* a free-standing (001) film of 6 cation layers cut from polar orthorhombic (Pca21) Hf0.5Zr0.5O2, polar axis c, Hf and Zr in alternate planes, at -3% biaxial strain, with 1 × (OH⁻ added on the positive face and H⁺ added on the negative face) per 25 Å² cell: r2SCAN on r2SCAN+rVV10 geometries (remark: not checked against measurements; rough, as the bare film leaves this phase) energy change from the bare film (per pair of charges put on the faces, taking up H2O, negative if favorable) -0.407 eV
* Pca2_1 ZrO<sub>2</sub> (001) slab in vacuum (8 cation layers), polar axis ∥ c, 2 (O → 2 F)/27 Å² on each face, +/− faces defined by as-cut P: one-shot HSE06 on r2SCAN+rVV10 orbitals and geometries (remark: not checked against measurements; the film left that phase as it relaxed, and what it became depends on the search; rough, as the bare film leaves this phase) energy change from the bare film (per O replaced by 2 F, taking up HF and giving off H2O, negative if favorable) -2.428 eV
* unsupported (100) nanosheet comprising 8 cationic layers of t-HfO<sub>2</sub> (P42/nmc), indexing cell 3.6 Å × 3.6 Å × 5.2 Å, NH<sub>3</sub> uptake of 3 per 37 Å² per side: LDA on r2SCAN+rVV10 geometries (remark: not checked against measurements; rough, as the bare film leaves this phase) energy change from the bare film (per NH3 taken up, negative if favorable) -1.133 eV